compound & space group & functional & Voigt–Reuss–Hill shear modulus [GPa] & Hill Young's modulus E$_H$ [GPa] & elastic modulus C$_{11}$ [GPa] & elastic modulus C$_{12}$ [GPa] & elastic modulus C$_{13}$ [GPa] & elastic modulus C$_{33}$ [GPa] \\
\hline
ScZr$_3$Al$_2$ & P$\bar{4}$m2, no. 115 & MACE-MPA-0 (machine-learned potential) & 14.78 & 41.94 & 100.9 & 100.3 & 55.61 & 153.0 \\